Calculations on a surface Zn atom (bonded to 5 O, and to Cl of the adsorbate; 0.9 Å below the adsorbate-free surface's top heavy atom) beside intact adsorbed AlCl3 on hydroxylated wurtzite ZnO(0001), with 5.6 bridging OH per nm² (coverage 0.92 per nm²) with HSE06 ΔSCF on r2SCAN+rVV10 geometries (remark: its lab check passed, but had no case like this; the slab has an unscreened polarization field; partly dissociated, with a bond stretched by over 18%; the slab's own field lowers the top's lines by roughly 0.2 eV against the substrate's; its calibration, in a metal, may not carry over; at best metastable, as a reacted form is lower; a bond of the surface opens) yield a core-level Zn 2p3/2 binding energy (from the vacuum level of the adsorbate-free surface, calibrated to one measured line) of 1024.17 eV.